Simulation summary

Compound & System & Method & Au–O(hydroxo) bond length [Å] & Au–OH₂ distance [Å] \\
\hline
aqueous [Au(OH)₂(H₂O)₂]⁺ ion & singlet with a square-planar ligand arrangement & B3LYP-D4/C-PCM with no outer waters & 1.949 & 2.087 \\